lead(II) sulfide (PbS), (001) slab, ~12 Å thick, outermost Pb replaced by Cd | rev-vdW-DF2 | ionisation energy: 5.0 eV
ordered MoS₁.₅Se₀.₅ (C2/m, #12), atomically thin sheet, layer count 2 | PBE+D3(BJ) | ionisation energy: 5.7 eV
Mg2PCl (P3m1), (11-20) surface, 5.9 Å film | DFT-PBE | ionisation energy: 4.9 eV
tolbachite (copper(II) chloride) (C2/m, #12), atomically thin sheet, layer count 2 | PBE+D3(BJ) | ionisation energy: 6.6 eV